DFT results

Task: estimate the PBEsol on HSE06 geometries result for O-site N next to Hf-site Y in m-HfO2 (charge +3, spin 1/2, on the O site with 3 Hf at a mean 2.08 Å, about C1 symmetry, nucleus: Hf with 7 O at 2.03 to 2.49 Å, 3.41 Å from the atom with the most spin).
Answer: net spin on the atom (in its Voronoi cell) 0.009 electrons

Task: estimate the PBEsol on HSE06 geometries result for Ge-site Hf next to Ge-site Hf in quartz-type GeO2 (charge +1, spin 1/2, about C1 symmetry, nucleus: Hf with 4 O at 1.91 to 2.09 Å, part of the defect, 2.09 Å from the atom with the most spin) (remark: a lower, rearranged state exists).
Answer: net spin on the atom (in its Voronoi cell) -0.006 electrons

Task: estimate the HSE06 result for a Si-on-C antisite next to a F interstitial defect in 4H-SiC (space group P63mc) (4H polytype, charge 0, spin 1/2, on the hexagonal site of C, about Cs symmetry, nucleus: F with 4 Si at 1.90 to 2.07 Å, part of the defect, 1.9 Å from the atom with the most spin) (remark: this charge is never the stable one).
Answer: net spin on the atom (in its Voronoi cell) 0.073 electrons, net s spin on the atom (in its PAW sphere) 0.004 electrons and net p spin on the atom (in its PAW sphere) 0.063 electrons

Task: estimate the PBEsol on HSE06 geometries result for Hf-site Si next to Hf-site W in HfZrO4 (hafnium zirconium oxide) (space group Pc) (polar orthorhombic phase, Hf and Zr in alternate (001) planes, charge +1, spin 1/2, about C1 symmetry, nucleus: W with 7 O at 1.87 to 2.36 Å, part of the defect and with the most spin).
Answer: net spin on the atom (in its Voronoi cell) 0.673 electrons

Q: What does HSE06 give for La-site Ge in hexagonal La2O3 (charge -2, spin 1/2, about C1 symmetry, nucleus: La with 7 O at 2.33 to 3.15 Å, 3.71 Å from the atom with the most spin) (remark: this charge is never the stable one)?
A: The net spin on the atom (in its Voronoi cell) is 0.036 electrons, the net p spin on the atom (in its PAW sphere) is 0.002 electrons, the net d spin on the atom (in its PAW sphere) is 0.008 electrons and the net f spin on the atom (in its PAW sphere) is 0.004 electrons.

Q: What does r²SCAN on HSE06 geometries give for Si-site Al next to Si-site B in Hf1 O4 Si1 (space group I41/amd) (charge -1, spin 1/2, about Cs symmetry, nucleus: Hf with 8 O at 2.07 to 2.31 Å, 2.31 Å from the atom with the most spin)?
A: The net spin on the atom (in its Voronoi cell) is -0.009 electrons.

Q: What does r²SCAN on HSE06 geometries give for F on O's site next to interstitial H in ZrSiO4 (space group I41/amd) (charge -1, spin 1/2, about C1 symmetry, nucleus: O with 1 Si at 1.65 Å and 2 Zr at 2.17 to 2.25 Å, 4.49 Å from the atom with the most spin)?
A: The net spin on the atom (in its Voronoi cell) is 0.002 electrons.

Q: What does PBEsol on HSE06 geometries give for an Ir interstitial defect in beta-Si3N4 (space group P63/m) (charge 0, spin 1/2, about C1 symmetry, nucleus: Si with 4 N at 1.74 to 1.82 Å and 1 Ir at 2.34 Å, 2.34 Å from the atom with the most spin)?
A: The net spin on the atom (in its Voronoi cell) is -0.001 electrons.

Q: What does DD-PBE0 on HSE06 geometries give for Si-site Y in zinc-blende SiGe (space group F-43m) (an ordered alloy, charge 0, spin 1/2, about Cs symmetry, nucleus: Si with 4 Ge at 2.39 to 2.40 Å, 5.5 Å from the atom with the most spin, mean of 3 alike) (remark: sensitive to the k-mesh)?
A: The net spin on the atom (in its Voronoi cell) is 0.026 electrons.

Q: What does DD-PBE0 on HSE06 geometries give for Zr on Al's site in wurtzite AlN (space group P63mc) (charge 0, spin 1/2, about Cs symmetry, nucleus: Zr with 5 N at 2.06 to 2.74 Å, part of the defect and with the most spin)?
A: The net spin on the atom (in its Voronoi cell) is 0.605 electrons.

Task: estimate the DD-PBE0 on HSE06 geometries result for a substitutional Zn impurity next to a Ni interstitial defect in Si (charge -1, spin 1/2, about Cs symmetry, nucleus: Si with 1 Ni at 2.32 Å, 3 Si at 2.33 to 2.36 Å and 1 Zn at 2.52 Å, 2.32 Å from the atom with the most spin, mean of 2 alike).
Answer: net spin on the atom (in its Voronoi cell) 0.123 electrons

Task: estimate the r²SCAN on HSE06 geometries result for Ti-site Rh in tetragonal SrTiO3 (charge +1, spin 1, about C1 symmetry, nucleus: Ti with 6 O at 1.85 to 2.14 Å, 3.99 Å from the atom with the most spin, mean of 2 alike) (remark: some of the distortion may be the host's own).
Answer: net spin on the atom (in its Voronoi cell) -0.005 electrons

Q: What does HSE06 give for Ga-site Pt in monoclinic Ga2O3 (charge 0, spin 1/2, on the Ga site with 6 O at a mean 2.00 Å, about C1 symmetry, nucleus: Ga with 6 O at 1.94 to 2.06 Å, 3.1 Å from the atom with the most spin)?
A: The net spin on the atom (in its Voronoi cell) is -0.001 electrons and the net s spin on the atom (in its PAW sphere) is -0.001 electrons.

Q: What does PBEsol on HSE06 geometries give for a Ta interstitial defect in GaAs (gallium arsenide) (charge +1, spin 1, about C3v symmetry, nucleus: Ga with 4 As at 2.38 to 2.55 Å and 1 Ta at 2.69 Å, 2.69 Å from the atom with the most spin, mean of 3 alike)?
A: The net spin on the atom (in its Voronoi cell) is 0.052 electrons.

Q: What does HSE06 give for S on P's site next to a vacancy of Ga in zinc-blende GaP (space group F-43m) (charge -1, spin 1/2, about Cs symmetry, nucleus: P with 4 Ga at 2.36 to 2.41 Å, 3.98 Å from the atom with the most spin, mean of 2 alike)?
A: The net spin on the atom (in its Voronoi cell) is 0.037 electrons, the net s spin on the atom (in its PAW sphere) is 0.002 electrons and the net p spin on the atom (in its PAW sphere) is 0.022 electrons.

Task: estimate the HSE06 result for Zr-site vanadium in monoclinic ZrO2 (space group P21/c) (charge 0, spin 1/2, about C1 symmetry, nucleus: Zr with 7 O at 2.07 to 2.28 Å, 3.31 Å from the atom with the most spin).
Answer: net spin on the atom (in its Voronoi cell) 0.003 electrons, net s spin on the atom (in its PAW sphere) 0.001 electrons and net d spin on the atom (in its PAW sphere) 0.002 electrons

Task: estimate the PBEsol on HSE06 geometries result for As on N's site next to Fe on Ga's site in wurtzite GaN (space group P63mc) (charge +2, spin 5/2, about Cs symmetry, nucleus: Ga with 4 N at 1.91 to 1.98 Å, 2.78 Å from the atom with the most spin) (remark: a state with opposed spins is lower; not HSE06's ground state; not a gapped ground state in this method).
Answer: net spin on the atom (in its Voronoi cell) 0.007 electrons

Task: estimate the r²SCAN on HSE06 geometries result for W on Ti's site in rutile TiO2 (space group P42/mnm) (charge 0, spin 1, about Cs symmetry, nucleus: Ti with 6 O at 1.99 to 2.06 Å, with the most spin).
Answer: net spin on the atom (in its Voronoi cell) 0.523 electrons

Q: What does r²SCAN on HSE06 geometries give for B on Si's site next to O on N's site in Si2N2O (space group Cmc21) (charge -1, spin 1/2, about C1 symmetry, nucleus: Si with 1 O at 1.61 Å and 3 N at 1.73 to 1.74 Å, 2.74 Å from the atom with the most spin) (remark: this charge is never the stable one)?
A: The net spin on the atom (in its Voronoi cell) is 0.003 electrons.

Q: What does PBEsol on HSE06 geometries give for Sn on C's site next to a vacancy of C in C (space group Fd-3m) (charge +1, spin 1/2, about C2h symmetry, nucleus: Sn with 6 C at 2.09 to 2.10 Å, part of the defect, 2.09 Å from the atom with the most spin) (remark: not a gapped ground state in this method)?
A: The net spin on the atom (in its Voronoi cell) is 0.018 electrons.

Task: estimate the PBEsol on HSE06 geometries result for S on O's site next to a vacancy of O in alpha-quartz SiO2 (space group P3221) (charge -1, spin 1/2, about C1 symmetry, nucleus: Si with 3 O at 1.62 to 1.63 Å and 1 S at 2.07 Å, 3.59 Å from the atom with the most spin) (remark: a lower, rearranged state exists).
Answer: net spin on the atom (in its Voronoi cell) 0.011 electrons